BaAuGe3 [I4mm, no. 107]; r2SCAN; ε′(633 nm): -1.3; ε″(633 nm): 23